Simulation summary

Calculations on the band of the O-H stretch of hydrogen-bonded OH bonded to Si (one mode per cell) at the reacting site after the step O-H* + SiMe3(NMe2) → O-SiMe3* + HNMe2 on β-Si3N4(0001) functionalized with OH at 6.0/nm² and NH at 6.0/nm² (slab model with a cell area of 1.5 nm²) with r2SCAN+rVV10 (remark: such values missed their lab check in r2SCAN+rVV10; the product may have lower forms) yield a harmonic wavenumber of 3523 cm-1 and a harmonic wavenumber with D in place of H of 2564 cm-1.

Calculations on N on O's site next to Sr on Hf's site in HfO2 (Pca21) (charge +1, at a 3-fold site of O, C1 symmetry, local vibrational mode: the only one) with PBEsol at r2SCAN's lattice (remark: its lab check passed, but had no case like this; the structure may be metastable in r2SCAN) yield a harmonic wavenumber of 935 cm-1.

Calculations on the band of the in-plane vibration of H bonded to three Mo (mixed with the up-and-down vibration of H bonded to three Mo; 2 modes per cell) at the reacting site after the step SiH4 → SiH3* + H* on bare Mo(110) (1.1 nm² cell) with r2SCAN+rVV10 (remark: such values missed their lab check in r2SCAN+rVV10; the product may have lower forms) yield a harmonic wavenumber (intensity-weighted mean) of 768 cm-1 and a harmonic wavenumber with D in place of H of 543 cm-1.

Calculations on the band of the antisymmetric deformation of CH3 bonded to O (2 modes per cell) at the reacting site before the step OMe* + H* → MeOH (earlier: MeOH dissociates at a bond to H) on clean Ir(111) (slab model with a cell area of 1.0 nm²) with rev-vdW-DF2 (remark: such values missed their lab check in r2SCAN+rVV10) yield a harmonic wavenumber (intensity-weighted mean) of 1363 cm-1.

Calculations on a gain peak (mostly the C-H stretch of CH bonded to two C and Rh) in the infrared difference spectrum (after less before, reacting groups only, field normal to the surface, 20 cm-1 line width) of the step RuCp2 → Ru(C5H5)* + C5H5* on bare Rh(111) (1.0 nm² cell) with r2SCAN+rVV10 (remark: such values missed their lab check in r2SCAN+rVV10; the product may have lower forms) yield a harmonic wavenumber of 3169 cm-1.

With GGA-PBEsol, we obtain for the band of the bend of CH bonded to two C and Ru (mixed with the C-C stretch of CH bonded to two C and Ru; the 4th highest in wavenumber of 5 such; 2 modes per cell) at the reacting site before the step O-Ru(C5H5)* + H2O + H2O → O-Ru(OH)* + CpH + H2O (earlier: RuCp2 binds at O-H and loses Cp as CpH) on α-cristobalite SiO2(101) slab bearing 4.9 single silanols (≡Si-OH) per square nanometer of surface (slab model with a cell area of 1.6 nm²) (remark: such values missed their lab check in r2SCAN+rVV10) a harmonic wavenumber (intensity-weighted mean) of 966 cm-1.

Calculations on a nearest-neighbor B(Al)–C(N) pair in wurtzite AlN (charge +2, Cs symmetry, local vibrational mode: the 2nd highest of 2) with RPBE at r2SCAN's lattice yield a harmonic wavenumber of 1008 cm-1.

Calculations on a nearest-neighbor O(As)–O(As) pair in cubic AlAs (charge +2, C2v symmetry, local vibrational mode: the highest of 10 found about its light atoms, shared by the defect's O and O) with PBEsol at r2SCAN's lattice (remark: further local modes may be missing) yield a harmonic wavenumber (64-site cell, one k-point) of 497 cm-1.

Calculations on a nearest-neighbor O(As)–O(As) pair in ZB GaAs (charge +2, C2v symmetry, local vibrational mode: the 6th highest of 6) with r²SCAN (remark: may lie within the host's longitudinal optical band) yield a harmonic wavenumber of 290 cm-1.

Calculations on a nearest-neighbor Si(La)–H(i) pair in hexagonal La2O3 (charge -2, C1 symmetry, local vibrational mode: the highest of 5) with HSE06 at r2SCAN's lattice (remark: the structure may be metastable in r2SCAN) yield a harmonic wavenumber of 1087 cm-1.

With r²SCAN, we obtain for a nearest-neighbor C(Si)–V(Si) pair in 4H-SiC (4H polytype, charge -2, Cs symmetry, local vibrational mode: the highest of 4 found about its light atoms, mostly of atoms other than the defect's C, in a phonon gap) (remark: its lab check passed, but had no case like this; the ground state's spin is unsure; further local modes may be missing) a harmonic wavenumber of 709 cm-1 and a harmonic wavenumber (¹³C in place of ¹²C at the defect's C) of 708 cm-1.

With GGA-PBEsol, we obtain for the band of the Si-O stretch of O bonded to three Al and Si (mixed with the symmetric Al-O stretch of O bonded to three Al and Si; one mode per cell) at the reacting site after the step SiMe3Cl → SiMe3* + Cl* on bare α-Al2O3(0001) (1.4 nm² cell) (remark: such values missed their lab check in r2SCAN+rVV10; other bonds also changed, which the equation doesn't show; the product may have lower forms) a harmonic wavenumber of 739 cm-1.

With HSE06, we obtain for a nearest-neighbor Ga(Ge)–H(i) pair in alpha-Ge (at the measured lattice, charge 0, Cs but nearly C3v symmetry, local vibrational mode: the highest of 3, mainly a stretch of Ge-H) (remark: rough, as the stretch pulls hard on its neighbours) a harmonic wavenumber (64-site cell, one k-point) of 2054 cm-1.

Calculations on a nearest-neighbor In(Sn)–N(O) pair in rutile SnO2 (P42/mnm) (charge +3, C1 symmetry, local vibrational mode: the 2nd highest of 2 found about its light atoms, an asymmetric O-N-O stretch) with r²SCAN (remark: its lab check passed, but had no case like this) yield a harmonic wavenumber of 861 cm-1, a harmonic wavenumber (¹⁵N in place of ¹⁴N at the defect's N) of 846 cm-1 and a harmonic wavenumber (¹⁸O in place of ¹⁶O at an O 1.38 Å from the defect's N) of 851 cm-1.

With PBEsol at r2SCAN's lattice, we obtain for Fe on Ga's site next to P on N's site in wurtzite GaN (P63mc) (charge -1, Cs symmetry, local vibrational mode: the 3rd highest of 3, in a phonon gap) (remark: its lab check passed, but had no case like this) a harmonic wavenumber of 441 cm-1.

With r2SCAN+rVV10, we obtain for the band of the symmetric Mo-O stretch of O bonded to In and Mo (one mode per cell) at the reacting site after the step MoO2Cl2 → MoO2Cl* + Cl* on pristine InP(110) (slab model with a cell area of 1.5 nm²) (remark: the product may have lower forms) a harmonic wavenumber of 909 cm-1.

With r2SCAN+rVV10, we obtain for the band of the antisymmetric deformation of CH3 bonded to N (3 modes per cell) at the reacting site after the step SiMe3(NMe2) → SiMe3* + NMe2* on clean Cu(100) (slab model with a cell area of 1.0 nm²) (remark: such values missed their lab check in r2SCAN+rVV10; the product may have lower forms) a harmonic wavenumber (intensity-weighted mean) of 1479 cm-1 and a harmonic wavenumber with D in place of H of 1071 cm-1.

Calculations on the band of the umbrella of SiH3 bonded to Si (one mode per cell) at the reacting site after the step Si2H6(g) → SiH3* + SiH3* (at the two atoms of one dimer (bare Si and bare C)) on (001) face of silicon (2×1 structure, rest of the surface covered with H) (slab model with a cell area of 2.4 nm²) with r2SCAN+rVV10 (remark: the product may have lower forms) yield a harmonic wavenumber of 858 cm-1.

With RPBE at r2SCAN's lattice, we obtain for Mo on In's site next to interstitial O in bixbyite In2O3 (Ia-3) (charge 0, C1 symmetry, local vibrational mode: the 2nd highest of 6) (remark: its lab check passed, but had no case like this) a harmonic wavenumber of 702 cm-1.

With HSE06 at r2SCAN's lattice, we obtain for F on O's site next to a vacancy of Hf in HfSiO4 (I41/amd) (charge -1, C1 symmetry, local vibrational mode: the 3rd highest of 3 found about its light atoms, in a phonon gap) (remark: its lab check passed, but had no case like this; may lie within the host's longitudinal optical band) a harmonic wavenumber of 732 cm-1.

Calculations on the band of the symmetric Ru-Si stretch of Si bonded to three Ru (one mode per cell) at the reacting site after the step SiH2Cl* → SiH2* + Cl* (earlier: SiH2Cl2 dissociates at its bond to Cl) on bare Ru(0001) (1.0 nm² cell) with r2SCAN+rVV10 (remark: such values missed their lab check in r2SCAN+rVV10; two H had left the Si atom beforehand, which the equation doesn't show; the product may have lower forms) yield a harmonic wavenumber of 381 cm-1 and a harmonic wavenumber with D in place of H of 381 cm-1.

Calculations on Hf on Y's site next to interstitial H in cubic Y2O3 (Ia-3) (charge -1, C1 symmetry, local vibrational mode: the highest of 3) with PBEsol at r2SCAN's lattice yield a harmonic wavenumber of 1116 cm-1.

With RPBE at r2SCAN's lattice, we obtain for Si(Ga) in CuAu-I ordered InGaAs2 (In and Ga in alternate (001) planes (the real alloy is mostly random), charge +1, D2d symmetry, local vibrational mode: the 2nd highest of 2) a harmonic wavenumber (64-site cell, one k-point) of 356 cm-1.